First-principles data

Calculations on Co2Fe (space group I4/mcm) with HSE yield a net moment of 2.19 μB per atom.